Calculated properties

| Formula | Space group | Functional | Result |
|---|---|---|---|
| Cs2HfF4Br2 | C2/m | GGA-PBEsol | effective mass of electrons 2.18 m0 |
| rhombohedral InBiTe₂ | R3̄m | BLYP | bulk modulus B0 21 GPa |